Simulation summary

formula  theory  remark  result
Mo$_{2}$B/Ge(001) interface  r2SCAN with HSE06 band edges  this method failed its lab check  electron barrier 0.59 eV; hole barrier 0.06 eV
ZrSi$_{2}$(010)/BaZrO$_{3}$(100)  r2SCAN+rVV10 with HSE06 band edges  this method failed a lab check: a barrier's change between two metals on one substrate  electron barrier 0.86 eV; hole barrier 3.82 eV
monolayer WS2 on Pb(100)  r2SCAN+rVV10 with HSE06 band edges  this method failed a lab check: a barrier's change between two contacts, against spectra  electron barrier 0.465 eV; hole barrier 1.602 eV
Fdd2 Y3Ge5(001) on P4/nmm ThOSe(001)  r2SCAN+rVV10 with HSE06 band edges  this method failed a lab check: a barrier's change between two metals on one substrate  electron barrier -0.10 eV; hole barrier 1.41 eV
TaSi$_{2}$(0001)/La$_{2}$O$_{2}$Se(0001)  r2SCAN+rVV10 with HSE06 band edges  this method failed a lab check: a barrier's change between two metals on one substrate  electron barrier 0.93 eV; hole barrier 2.33 eV
Hf(0001)/ZnTiO$_{3}$(0001)  r2SCAN+rVV10 with HSE06 band edges  this method failed a lab check: a barrier's change between two metals on one substrate  electron barrier 0.57 eV; hole barrier 4.19 eV
ErPt$_{3}$/3C-SiC(001) interface  r2SCAN with HSE06 band edges  this method failed its lab check; 4f levels left out  electron barrier 0.67 eV; hole barrier 1.55 eV
Co(0001)–SiO$_{2}$(100) (rutile type) interface  r2SCAN+rVV10 with HSE06 band edges  -  electron barrier 3.81 eV